DFT results

| formula | symmetry | theory | result |
|---|---|---|---|
| Ba2PdAu3Zn4 | No. 115 | r²SCAN | length of lattice vector a 4.664 angstrom; cell parameter along the c axis 10.22 angstrom |
| Ge3AsP2 | No. 12 | r2SCAN+D3(BJ) | directionally averaged hole effective mass (harmonic mean) 0.329 m_0 |